First-principles data

La on Ge's site in α-GeTe (R3m) was studied in DD-RSH-CAM, where its nearest-neighbour distance d_NN of La (neighbour: Te), charge +1 equals 3.15 angstrom and its distance of the La atom from the lattice site, charge +1 equals 0.33 angstrom.
La on Zn's site in ZnTe (F-43m) was studied in r²SCAN+rVV10, where its nearest-neighbour distance d_NN of La (neighbour: Te), charge +1 equals 3.00 angstrom and its distance of the La atom from the lattice site, charge +1 equals 1.56 angstrom.